Calculated properties

When Ti$_4$SiGe$_3$ (Cm, #8) is calculated with DFT (r2SCAN), the average distance from Si to its 9 nearest neighbors is 2.624 Å and the average distance from Ge to its 9 nearest neighbors is 2.638 Å.